We ran HSE06 on r2SCAN geometries on a Ga atom (bonded to 4 O; 3.25 Å from the defect) at interstitial H (charge +1; as a hydroxyl; nearest metals Ga at 2.4 Å, Ga at 2.7 Å, Zn at 2.7 Å, Ga at 2.8 Å and Ga at 3.2 Å) in amorphous InGaZnO4 (remark: such values missed their lab check; a learned potential made the glass; includes a lasting rearrangement of the glass) and found that its NQCC C_Q for Ga-71 is 10.0 MHz.

When Nb3Ru5B2 (P4/mbm) (r2SCAN structure) is calculated with HSE06 + Boltzmann transport with a constant mean free path (remark: the same calculation in r2SCAN missed its lab check; so anisotropic that a polycrystal's value can lie far from the mean), the ordinary Hall coefficient R0 at 295 K in a weak field parallel to a (negative for electron-like carriers) is 7.03 ×10⁻¹⁰ m³/C, the normal Hall coefficient at 295 K in a weak magnetic field parallel to c (negative for n-type conduction) is 102 ×10⁻¹⁰ m³/C and the ordinary RH at 295 K (low-field limit, directional average, negative if electron-like) is 38.6 ×10⁻¹⁰ m³/C.

We ran HSE06-D3//r2SCAN+rVV10 on CF4 on the hydroxylated (111) surface of cubic bixbyite Y2O3, 3.1 bridging OH nm⁻² (adsorbed as the whole molecule, 0.52 per square nanometre) (remark: not checked against measurements) and found that its Ead (negative values indicate attraction to the surface) is -0.28 eV.

We ran r2SCAN meta-GGA on polar o-ZrO2 with 18.8% of the cations replaced by Sb and 4.69% of the O sites left vacant as compensation (σ = 0, Zr26Sb6O61 SQS (one configuration), monodomain, direction 1 = longest axis, direction 3 = +P defined from the fluorite structure) (remark: not checked against measurements) and found that its piezoelectric constant e33 is -0.85 C/m2, its piezoelectric constant e31 is -1.83 C/m2, its piezoelectric constant e32 is -1.29 C/m2, its piezoelectric constant e15 is -0.50 C/m2 and its piezoelectric constant e24 is 0.45 C/m2.

When the reaction Ru(chd)(CO)3 → Ru(chd)(CO)2* + CO (Ru(chd)(CO)3 = tricarbonyl(1,3-cyclohexadiene)ruthenium) at a full inhibitor layer of acetic acid (bound by AcOH + OH* → C2H3O2* + H2O; 0.7 per nm²) on methylated amorphous SiO2 with 2.8 Si-CH3/nm² and 1.4 OH/nm² (model of SiOCH) (supercell area 1.45 nm², p_gas = 10 Pa) is calculated with transition-state theory on rev-vdW-DF2//r2SCAN+rVV10 (remark: not checked against measurements; one patch of a glass that a learned potential made; the slab may have a lower form; with estimated vibrations), the Arrhenius desorption energy E_des of the gaseous product, T = 250 °C is 0.19 eV and the log10 k_des (k_des in s⁻¹) for the gaseous product at 250 °C is 12.9.

When Re on Hf's site in monoclinic HfO2 (P21/c) (net spin 1 μB at charge -2 and 0 μB at charge -3, in a metastable form at charge -2) is calculated with HISS + one-dimensional multiphonon theory with HSE06 coupling (remark: one charge is never the lowest (negative U); such values missed their lab check badly, and real capture can be far faster), the direct nonradiative multiphonon electron capture cross section at T = 300 K, initial charge state -2 is 2.2e-18 cm².

We ran r2SCAN+rVV10 on Hf0.5Zr0.5O2 (Pca2₁) doped with Si at 6.25% of the cation sublattice (ε_biax = -2%, (001) film, one Hf15Zr15Si2O64 SQS, monodomain, axes: 1 long, 3 along P (P = 0 in fluorite)) (remark: not checked against measurements) and found that its stiffness tensor element c11 is 375 GPa, its stiffness tensor element c22 is 387 GPa, its stiffness tensor element c33 is 415 GPa, its stiffness tensor element c23 is 136 GPa, its stiffness tensor element c13 is 118 GPa and its stiffness tensor element c12 is 159 GPa.

We ran a mean-field microkinetic model on optB88-vdW//rev-vdW-DF2 (worse than guessing on published processes) on thermal ALD of Ru on Ru(0001) using Ru3(CO)12 and O2 (doses: 10 Pa for 2 s then 100 Pa for 10 s, with 5 s purges) (remark: this model missed its lab check; the model has no sink for the precursor's carbon, so any that stays limits growth; unlimited, CVD-like growth from an endless supply of gas) and found that its net Ru deposition per ALD cycle at 100 °C is 6.5 atoms/nm² and its net Ru deposition per ALD cycle at 200 °C is 3200 atoms/nm².

We ran r2SCAN-D4//ωB97X-D3(BJ) on the gas-phase dissociative electron attachment e⁻ + TiCl3(OiPr) → TiCl3 + OiPr⁻ (remark: not checked against measurements) and found that its thermochemical reaction threshold ΔE(0 K) is 2.62 eV.

When the Mg-H pair (Mg_Ga–H_i) in gallium nitride GaN (charge 0, Cs symmetry, local vibrational mode: the highest of 4, mainly a stretch of N-H) is calculated with RPBE at r2SCAN's lattice, the harmonic wavenumber is 3234 cm-1.

When CH3N(CH2)CHCHN(CH3)CH3 adsorbed on δ-Ni2Si(100) (b < a < c setting) with Ni termination is calculated with r2SCAN+rVV10//rev-vdW-DF2 (remark: the same calculation in rev-vdW-DF2 missed its lab check), the formation energy referenced to gas-phase CH4, NH3 and H2 is 5.45 eV.

We ran HSE06 ΔSCF on r2SCAN geometries on an amorphous mixed oxide of indium, gallium and zinc in the atomic proportions 1:3:6 (quenched, defect-free, sample ID 4) (remark: such values missed their lab check; a learned potential made the glass) and found that its change in mean BE(O 1s) − mean BE(In 3d) vs. crystalline In2O3 is 0.33 eV, its avg. O 1s − Ga 2p BE separation shift (sample minus β-Ga2O3 crystal) is -0.17 eV and its change in mean BE(O 1s) − mean BE(Zn 2p) vs. crystalline ZnO is -0.22 eV.

We ran optB88-vdW//rev-vdW-DF2 on the reaction N2* → 2 N* on Rh(111) (remark: not checked against measurements) and found that its ΔrE for separately adsorbed species is -0.19 eV.

When ZrCl4 adsorbed on bare NiSi(010), in the setting Pnma, whose b is the shortest axis (coverage 0.89 per nm², intact) is calculated with rev-vdW-DF2 (remark: not checked against measurements; may include a relaxation of the slab itself; the thin slab distorts; the surface is metastable, as it has a lower form; a bond of the surface opens), the Ead (negative values indicate attraction to the surface) is -1.96 eV.

When Mn hopping between interstitial positions in tantalum nitride Ta2N (P-31m) is calculated with RPBE on r2SCAN geometries (remark: not checked against measurements), the Em in the (001) plane is 0.97 eV, the activation energy for migration in three dimensions is 1.25 eV, the highest saddle-point energy along the Mn diffusion path relative to bulk Mn is 6.14 eV, the true interstitial energy above the ground-state configuration on a host lattice site is 0.00 eV and the activation energy for migration as a true interstitial, with no stop on a host atom's site is 0.97 eV.

When the aqueous half-reaction [Ru(OH)(H2O)5]²⁺ + e⁻ ⇌ [Ru(OH)(H2O)5]⁺ is calculated with ωB97M-V/SMD//B3LYP-D4 with 12 explicit outer waters (remark: the method's mean absolute error on like measurements is 0.19 V), the standard reduction potential vs. SHE is -0.21 V.

We ran B2GP-PLYP-D3(BJ)//ωB97X-D3(BJ) on the gas-phase dissociative ionization e⁻ + HNEtMe → NHEt + CH3⁺ + 2 e⁻ (parent molecule: ethylmethylamine) (remark: this method's mean absolute error is over its lab check's limit) and found that its thermochemical reaction threshold ΔE(0 K) is 13.10 eV.

When the gas-phase EI fragmentation pathway ZrCl2(OH)2 + e⁻ → ZrCl(OH)2 + Cl⁺ + 2e⁻ is calculated with CCSD(T)//ωB97X-D3(BJ) (remark: not checked against measurements), the thermochemical reaction threshold ΔE(0 K) is 17.94 eV.

We ran PBEsol ΔSCF on r2SCAN+rVV10 geometries on a C atom (bonded to 3 H and C; one of 2 alike) of intact adsorbed acetylacetone (enol) on hydroxylated m-ZrO2(-111) at a bridging OH coverage of 4.5 nm⁻² (surface coverage 0.75 nm⁻²) (remark: not checked against measurements; at best metastable, as a reacted form is lower; a bond of the surface opens) and found that its C 1s CLS (zero at C attached to 3 H and C in gas-phase acacH, with a heavy-atom bond length of 1.50 Å) is -1.14 eV.

When the reaction [C5H7O2]* + Ru(dmbd)(CO)3 → [C5H7O2]Ru(dmbd)(CO)2* + CO (Ru(dmbd)(CO)3 = tricarbonyl(2,3-dimethylbutadiene)ruthenium) at a full inhibitor layer of acetylacetone (enol) (bound by Hacac + NH2* → C5H7O2* + NH3; 3.4 per nm²), less one molecule per cell, on amorphous Si3N4 film surface with NH2 and NH site densities of 4.3 and 4.3 nm⁻², respectively (supercell area 1.16 nm², p_gas = 10 Pa) is calculated with transition-state theory on ωB97M-V//r2SCAN+rVV10 (remark: not checked against measurements; an unconfirmed saddle; its edge-sharing tetrahedra may be unusually reactive; one patch of a glass that a learned potential made; the slab has a lower form; with estimated vibrations), the log10 of the net rate per site in s⁻¹ at 150 °C, ignoring competing reactions is -13.7, the log10 of the net rate per site in s⁻¹ at 250 °C, ignoring competing reactions is -11.1 and the log10 of the net rate per site in s⁻¹ at 350 °C, ignoring competing reactions is -9.4.

When Ga on Ge's site in free-standing monolayer GeSe (puckered) is calculated with rev-vdW-DF2 (remark: such values missed their lab check), the charge-state transition level (0/−) referenced to the VBM is 0.44 eV, the charge-state transition level (0/−) under the CBM is 0.75 eV and the position of the 0/-1 defect transition level relative to E_vac is -4.27 eV.

We ran DD-PBE0 on HSE06 geometries on the Au-F pair (Au_Si–F_i) in Si (charge -1, spin 1/2, about Cs symmetry, nucleus: Si with 4 Si at 2.35 to 2.36 Å, 3.79 Å from the atom with the most spin) (remark: sensitive to the k-mesh; the isotropic part lacks core polarization) and found that its A_iso(²⁹Si) is -24.1 MHz and its anisotropic HF interaction constant b for ²⁹Si (defined by A∥ = a + 2b) is -3.75 MHz.

We ran r2SCAN meta-GGA on an O atom (bonded to 2 Ga and 1 Zn at 1.84 to 1.96 Å) in amorphous mixed oxide of indium, gallium and zinc in the atomic proportions 1:4:1 (quenched, defect-free, sample ID 1) (remark: such values missed their lab check; a learned potential made the glass) and found that its ¹⁷O NMR quadrupolar coupling parameter C_Q is 6.57 MHz and its quadrupolar asymmetry parameter ηQ is 0.60.

When the gas-phase reaction Ge(tBu)Cl3 → GeHCl3 + Me2C=CH2 is calculated with ωB97M-V//PBE0-D3(BJ) (remark: not checked against measurements), the heat of reaction at 298 K (ΔH, negative if exothermic) is 130.4 kJ mol⁻¹, the Gibbs free energy change of the reaction at 298 K and 1 bar is 77 kJ mol⁻¹, the Gibbs free energy change of the reaction at 500 K and 1 bar is 39 kJ mol⁻¹ and the Gibbs free energy change of the reaction at 700 K and 1 bar is 2 kJ mol⁻¹.